Task: estimate the PBEsol result for Mg<sub>2</sub>Al<sub>2</sub>O<sub>5</sub> [Ima2, orthorhombic].
Answer: wavenumber of the lowest-lying optical phonon at the Brillouin zone centre (negative if imaginary) -197.5 cm-1, average high-frequency dielectric constant 3.248 and long-wavelength index of refraction (isotropic average) 1.802

Q: What does r2SCAN give for Cs4Cu3Ag [Pmm2]?
A: The highest phonon frequency at q = 0 for the cell used in the calculation is 214.8 cm-1.

Q: What does PBEsol give for CdHg<sub>6</sub>Se<sub>5</sub>Te<sub>2</sub> [R3m, rhombohedral]?
A: The G<sub>H</sub> is 14.09 GPa, the Young's modulus (Voigt–Reuss–Hill average) is 38.49 GPa, the elastic stiffness constant C<sub>11</sub> is 71.68 GPa, the elastic stiffness constant C<sub>12</sub> is 38.37 GPa, the elastic stiffness constant C<sub>13</sub> is 33.58 GPa and the elastic stiffness constant C<sub>33</sub> is 77.04 GPa.

Q: What does LDA give for Ag<sub>4</sub>I<sub>3</sub>Cl [Pm-3m, cubic]?
A: The formation enthalpy is -0.4 eV/atom.